Simulation summary

formula & symmetry & functional & N(E$_{F}$) [per eV per atom] \\
\hline
rhombohedral YAu$_{4}$GaAl$_{2}$ & R$\bar{3}$m & r²SCAN & 0.29 \\
monoclinic V$_{3}$W$_{2}$ & C2/m & r²SCAN & 1.06 \\